Calculations on the gas-phase dissociative electron attachment e⁻ + PMe2(NEtMe) → PMe2 + NEtMe⁻ with r²SCAN-D4//ωB97X-D3(BJ) (remark: not checked against measurements) yield a reaction threshold energy from thermochemistry at 0 K of 2.08 eV.
With ωB97M-V//ωB97X-D3(BJ), we obtain for the gas-phase dissociative ionization e⁻ + NbCl4(OSiMe3) → NbCl3(OSiMe3)⁺ + Cl + 2 e⁻ (remark: not checked against measurements) a reaction threshold energy from thermochemistry at 0 K of 9.98 eV.
Calculations on the gas-phase dissociative ionization e⁻ + NbF4(OtBu) → NbF3(OtBu) + F⁺ + 2 e⁻ with B2GP-PLYP-D3(BJ)//ωB97X-D3(BJ) (remark: not checked against measurements) yield a reaction threshold energy from thermochemistry at 0 K of 22.83 eV.
Calculations on the gas-phase dissociative electron attachment e⁻ + Pt(CO)2(NMe3) → Pt(CO)2⁻ + NMe3 with r²SCAN-D4//ωB97X-D3(BJ) (remark: not checked against measurements) yield a reaction threshold energy from thermochemistry at 0 K of -0.41 eV.
With r²SCAN-D4//ωB97X-D3(BJ), we obtain for the gas-phase ion-pair formation e⁻ + Co(CO)(NO)(PMe3) → Co(NO)(PMe3)⁻ + CO⁺ + e⁻ (remark: not checked against measurements; a structure keeps a stray imaginary mode) a reaction threshold energy from thermochemistry at 0 K of 15.49 eV.